## ZnNiFeF6 [P42nm], at 300 K
r²SCAN+U results
lattice thermal conductivity along the a axis: 6.9 W m⁻¹ K⁻¹
lattice thermal conductivity along the b axis: 6.9 W m⁻¹ K⁻¹
lattice part of the thermal conductivity along c: 8.3 W m⁻¹ K⁻¹

## O6ScV2 [Cm], for T = 300 K
r²SCAN+U results
lattice thermal conductivity along the a axis: 2.3 W m⁻¹ K⁻¹
lattice thermal conductivity along the b axis: 3.5 W m⁻¹ K⁻¹
lattice part of the thermal conductivity along c: 3.0 W m⁻¹ K⁻¹

## orthorhombic neodymium orthoferrite, for T = 600 K
r²SCAN+U results
phonon thermal conductivity: 3.2 W m⁻¹ K⁻¹
monoisotopic lattice thermal conductivity: 3.2 W m⁻¹ K⁻¹
κph with boundary scattering for 100 nm grains: 2.5 W m⁻¹ K⁻¹
phonon thermal diffusivity: 0.96 mm²/s
isochoric volumetric heat capacity: 3.27 MJ/(m³ K)
specific-heat-weighted anharmonic phonon linewidth in percent of frequency: 5.5

## AlCr2MnSe6 [R3], for T = 300 K
r2SCAN results
remark: metallic, and in good metals electrons carry most of the heat; the lattice part leaves out scattering by electrons, so may be too high
lattice thermal conductivity along the a axis: 4.1 W m⁻¹ K⁻¹
lattice thermal conductivity along the b axis: 4.1 W m⁻¹ K⁻¹
lattice part of the thermal conductivity along c: 5.4 W m⁻¹ K⁻¹

## As4Cd2SiSn [I-4], for T = 300 K
r²SCAN+rVV10 results
phonon thermal conductivity: 6.0 W m⁻¹ K⁻¹
monoisotopic lattice thermal conductivity: 6.1 W m⁻¹ K⁻¹
κph with boundary scattering for 100 nm grains: 2.5 W m⁻¹ K⁻¹
phonon thermal diffusivity: 4.0 mm²/s
isochoric volumetric heat capacity: 1.50 MJ/(m³ K)
specific-heat-weighted anharmonic phonon linewidth in percent of frequency: 1.3

## DyO2Rb [R-3m], for T = 300 K
r2SCAN results
lattice thermal conductivity along the a axis: 9.8 W m⁻¹ K⁻¹
lattice thermal conductivity along the b axis: 9.8 W m⁻¹ K⁻¹
lattice part of the thermal conductivity along c: 4.3 W m⁻¹ K⁻¹

## BiScSe3 [P21/m], for T = 600 K
r²SCAN+rVV10 results
phonon thermal conductivity: 1.0 W m⁻¹ K⁻¹
monoisotopic lattice thermal conductivity: 1.0 W m⁻¹ K⁻¹
κph with boundary scattering for 100 nm grains: 0.81 W m⁻¹ K⁻¹
phonon thermal diffusivity: 0.68 mm²/s
isochoric volumetric heat capacity: 1.50 MJ/(m³ K)
specific-heat-weighted anharmonic phonon linewidth in percent of frequency: 5.7

## orthorhombic silver indium sulfide, for T = 300 K
r2SCAN results
phonon thermal conductivity: 0.91 W m⁻¹ K⁻¹
monoisotopic lattice thermal conductivity: 0.92 W m⁻¹ K⁻¹
κph with boundary scattering for 100 nm grains: 0.66 W m⁻¹ K⁻¹
phonon thermal diffusivity: 0.59 mm²/s
isochoric volumetric heat capacity: 1.56 MJ/(m³ K)
specific-heat-weighted anharmonic phonon linewidth in percent of frequency: 2.9